Calculated properties

* Ag₂TlBiCl₆ (space group R3), +3% isotropic strain within the (0001) plane: BLYP relative permittivity εr (electronic contribution, averaged over directions) 4.157, n_avg (long-wavelength limit, mean over directions) 2.039, Δn (ne − no) -0.094
* Ta₂Nb₂S₇Se (space group P3m1): rev-vdW-DF2 theoretical VBM–CBM gap 0.0 eV
* CuMn₂InS₄ (space group I4̄2m): PBEsol+U effective mass of electrons 0.24 m_e
* TaW₄ (space group I4/mmm): EAM (force field) (remark: without LO-TO splitting) top zone-centre optical mode 182 1/cm